Formula, Symmetry, System, Method, Result
LaBN2, Cmc21, (111) surface, r²SCAN+rVV10, surface energy σ 1.28 J/m2
rhombohedral Ba₃NiIr, No. 160, -, r²SCAN+rVV10, largest local moment 0.09 μ_B; saturation magnetic polarisation Js 0.06 T; magnitude of the spin polarization at the Fermi level 14 %; E(lowest non-FM order) − E(FM) 155.7 meV per magnetic atom
trigonal PbMgCl₆, No. 149, -, r²SCAN+rVV10, net spin moment 0.00 Bohr magnetons per atom
tetragonal Ba₄NTe₂F, No. 99, -, r²SCAN+rVV10, net spin moment 0.00 Bohr magnetons per atom
Ca4Cu3Si3, P21/m, -, DFT (r2SCAN), calculated bandgap 0.00 eV
4-fold vacancy next to a single La atom in polar HfO₂ (Δμ(O) = −2.6 eV), -, -, "VASP (HSE06 single points, Freysoldt)", first-electron relaxation energy 1.29 eV; optical trap energy of the first electron 3.41 eV
orthorhombic NaZn₃AlS₅, No. 31, -, r²SCAN+rVV10, ρ 3.35 g/cc; formation energy ΔEcp relative to the most competing phases 23 meV atom⁻¹; E_coh 3.65 eV atom⁻¹
orthorhombic Rh₄Hg₂B₃, No. 38, -, r²SCAN+rVV10, net spin moment 0.00 Bohr magnetons per atom
Cs2CdSnO4, I-4, -, DFT (r2SCAN), energy of the self-trapped hole level above the valence band maximum 1.28 eV; stabilisation energy of the self-trapped hole relative to the delocalised hole 0.41 eV
charge-neutral SV defect in zinc-blende SiC, -, -, "VASP (PBE, k-mesh)", zero-phonon line (ZPL) 0.5562 eV; total Huang–Rhys factor S 2.27; radiative recombination lifetime 639 ns
tetragonal SrZnCl₄, No. 88, -, DFT (r2SCAN), formation energy from the elements -2.12 eV atom⁻¹
monoclinic Cs₂Rb₆Sb₂O₉, No. 12, -, DFT (r2SCAN), V/N 24.2 Å³ per atom